Calculated properties

[DFT (r2SCAN)] Sr3Cu4Zn4 (1 1 2) (Immm, no. 71): surface formation energy = 0.80 J m-2
[r2SCAN+rVV10] Pd8Ge (I4/mmm, no. 139): formation energy from the elements = -0.17 eV/atom
[r2SCAN+rVV10] ordered CdTe0.5S0.5 (P3m1, no. 156): cell volume per atom = 29.6 Å3/atom
[DD-RSH-CAM with spin-orbit coupling] Ca3GaN3 (P6_3/m, no. 176): calculated E_gap = 2.17 eV
[DD-RSH-CAM with spin-orbit coupling] Sb4S5 (P2_1, no. 4): calculated DD-RSH-CAM E_g(min. direct) − E_g(fundamental) = 0.12 eV
[r2SCAN with independent particles and HSE06's gap, at 589 nm] aluminum antimonide: birefringence at 589 nm (if below the direct band gap) = 0.000, refractive index n at 589 nm (below the direct band gap) = 3.71
[r2SCAN+U] SrCu2(SeO3)2Cl2 (P21): calculated E_gap = 2.04 eV
[isotropic Eliashberg theory in PBEsol] NaCl-type PaAs: T_c (isotropic Migdal–Eliashberg) = 0.0 K
[Boltzmann equation in r2SCAN] Lu2UO6 (Immm, no. 71): wave-like tunneling fraction of the lattice thermal conductivity at 300 K from the Boltzmann transport equation with r2SCAN = 9.01 %, lattice thermal conductivity anisotropy κ_max/κ_min at 300 K (r2SCAN) = 1.04, smallest principal value of the lattice thermal conductivity tensor at 300 K calculated with the r²SCAN functional = 8.14 W m-1 K-1, r2SCAN average phonon linewidth-to-frequency ratio at 300 K = 3.1 %, direction-averaged lattice contribution to the thermal conductivity at 300 K from Boltzmann transport theory at the r2SCAN level = 8.27 W m-1 K-1
[r2SCAN+rVV10] MnZnGa (P6_3/mmc, no. 194): formation energy from the elements = -0.12 eV/atom
[linear response in r2SCAN] Hf2AlSi (Amm2, no. 38): λ_ep (r2SCAN) = 0.30
[strained cells' levels (r2SCAN, without spin-orbit coupling)] ordered MgSe0.2S0.8 (I4/mmm, no. 139): hole deformation potential = 3.0 eV
[r2SCAN+U with independent particles and HSE06's gap, where absorption reaches 1 per μm] Mn3Nb6O11 (P-3m1, no. 164), gap: HSE06, wavelength: 589, thickness: 500 (remark: by direct transitions alone, 0.39 eV above the indirect gap): optical absorption edge taken at α = 1 μm⁻¹ = 1.71 eV
[r2SCAN, from the optical spectrum] Hf5Ge3N (P6_3/mcm, no. 193): Drude plasma energy ħω_p = 2.81 eV
[DFT (r2SCAN)] Zr3NiAs2 (Pnma, no. 62): crystallographic density D_x = 7.43 g/cm³, ΔE vs. competing phases = 19 meV/atom, E_coh per atom = 5.62 eV/atom, electronic density of states at the Fermi level N(E_F) = 0.53 per eV per atom
[DFT (r2SCAN)] CrB-type vanadium monoboride (Cmcm, no. 63): phonon-limited resistivity at 300 K along the most conductive direction (r2SCAN, with any spin-orbit correction) = 8.84 μΩ·cm
[a learned potential, harmonic, on a structure that the potential relaxed and DFT didn't] PbW2O8 (P2/c, no. 13): frequency of the softest zone-centre optic mode with a machine-learning interatomic potential (negative when imaginary) = 66 cm⁻¹, highest zone-centre mode wavenumber from an ML force field neglecting LO/TO splitting = 944 cm⁻¹, lowest phonon frequency at cell-doubling wavevectors from a machine-learning potential (negative if imaginary) = 37 cm⁻¹, most negative phonon frequency (MLIP, 0 if no imaginary modes) = 0 cm⁻¹, phonon ω_max (MLIP) = 973 cm⁻¹, MLIP-predicted mean phonon wavenumber = 395 cm⁻¹
[r2SCAN+rVV10] SrBiO2Cl (Cmcm, no. 63): Raman scattering efficiency of the strongest peak above 50 cm⁻¹ = 192.2 10⁻⁹ per cm and steradian, total Raman scattering efficiency above 50 cm⁻¹ (excluding LO modes) = 683.6 10⁻⁹ per cm and steradian, area of the most intense Raman band as a percentage of the total spectral area = 28 %, frequency of the highest optical mode at q = 0 neglecting LO–TO splitting = 576 cm⁻¹
[DFT (r2SCAN)] BeAl2O4 (Pnma): crystallographic density D_x = 3.71 g/cm³, ΔE vs. competing phases = -16 meV/atom, E_coh per atom = 6.42 eV/atom; vs lab value: density 3.72 g/cm³ (chrysoberyl)
[Boltzmann equation in r2SCAN+rVV10] InSbSe (Pm, no. 6): wave-like tunneling fraction of the lattice thermal conductivity at 300 K from the Boltzmann transport equation with r2SCAN = 0.87 %, highest-to-lowest directional ratio of lattice thermal conductivity κ_l at 300 K obtained by solving the BTE with r2SCAN force constants = 8.04, worst-direction phonon thermal conductivity k_ph at 300 K (Boltzmann transport, r2SCAN) = 0.87 W m-1 K-1, mean relative phonon linewidth at 300 K (BTE, r2SCAN) = 0.94 %, direction-averaged lattice contribution to the thermal conductivity at 300 K from Boltzmann transport theory at the r2SCAN level = 3.30 W m-1 K-1
[Boltzmann equation in the hybrid HSE06] mcbirneyite (copper(II) orthovanadate): coherence fraction κ_C/κ_L at 300 K (HSE06, BTE) = 4.61 %, mode-averaged phonon linewidth normalized by frequency at 300 K with the HSE06 hybrid functional = 1.7 %
[DFT (r2SCAN)] CaRhGa6 (P4/mmm, no. 123): crystallographic density D_x = 6.30 g/cm³, ΔE vs. competing phases = 12 meV/atom, E_coh per atom = 3.54 eV/atom, electronic density of states at the Fermi level N(E_F) = 0.29 per eV per atom
[r2SCAN+rVV10] Sc4Bi3Se (P4/mmm, no. 123): cell volume per atom = 25.2 Å3/atom
[DFT (r2SCAN)] Fe8Ga2Sn (C2/m, no. 12): crystallographic density D_x = 8.17 g/cm³, ΔE vs. competing phases = 82 meV/atom, E_coh per atom = 4.22 eV/atom, electronic density of states at the Fermi level N(E_F) = 0.46 per eV per atom